Computed values

* Si(100)-(2×1):H,NH2 (one of each per dimer, NH2 at the same end of every dimer in a row), band of the Si-H stretch of SiH bonded to three Si (3 modes per cell) at the reacting site after the step N-H* + HfCl4 → N-HfCl3* + HCl, supercell cross-section 1.2 nm²: rev-vdW-DF2 (remark: the product may have lower forms) mean harmonic wavenumber weighted by IR intensity 2097 cm-1
* low quartz (silicon(IV) oxide), nearest-neighbor H_i–S_O pair, charge -1, C1 symmetry, local vibrational mode: the only one, mainly a stretch of Si-H: RPBE at r²SCAN's lattice harmonic wavenumber 2187 cm-1